Simulation summary

Crystal & Symmetry & Theory & Shear modulus [GPa] & Young's modulus [GPa] \\
\hline
kagome FeSn & - & r2SCAN meta-GGA & 53 & 134 \\
rhombohedral Al1 Cl3 & R$\bar{3}$c & r2SCAN meta-GGA & 37 & 86 \\
monoclinic O6 Ta1 Ti1 V1 & Pc & r2SCAN+U & 93 & 244 \\
tetragonal Dy2 Mg1 Si2 & P4/mbm & r2SCAN meta-GGA & 65 & 155 \\